Calculated properties

tetragonal Hf2Pd in I4/mmm
functional: PET-OMat-S (machine-learned potential)
single-crystal elastic constant C44: 60.20 GPa
VRH Poisson's ratio: 0.351
vL (polycrystal): 3.785 km/s
vt (polycrystal): 1.814 km/s
Debye temperature ΘD from the average sound velocity: 225.4 K

orthorhombic ordered Sn0.5Ge0.5Se in Pmn2_1, biaxially strained by +1.6% in the (010) plane
functional: DFT (LDA)
hole conductivity effective mass (directional harmonic mean): 0.218 m_0
strain energy Es: 3.453 meV/atom
average in-plane normal stress (+ tensile, − compressive): 1.411 GPa

trigonal ordered MoVS2.5Se1.5 in P3m1, -1.6% uniaxial strain parallel to [1-100]
functional: PBE+D3(BJ)
average lateral strain: 0.320 %

Nb2AsP3 in Cm, -0.75% uniaxial strain along [001]
functional: DFT-PBEsol
cell volume per atom: 16.1 A^3/atom

hexagonal MgIn2SiO6 in P-6m2, cell parameters taken from CdIn2SiO6
functional: DFT (LDA)
remark: doubtful
average DOS within approximately ±0.2 eV of the Fermi level: 0.028 states/eV per atom

hexagonal LaIr3Ge2 in P6/mmm
functional: DFT-PBEsol
lowest zone-center optical phonon frequency (negative if imaginary): 47.87 cm^-1

hexagonal La2Ru2I in P6_3/mmc
functional: r2SCAN+rVV10
average DOS within approximately ±0.2 eV of the Fermi level: 0.959 states/eV per atom

orthorhombic ordered Ge0.5Si0.5O2 in C222_1, biaxially strained by -1% in the (010) plane
functional: MACE-MPA-0 (machine-learned potential)
strain energy Es: 0.401 meV/atom
average in-plane normal stress (+ tensile, − compressive): -0.407 GPa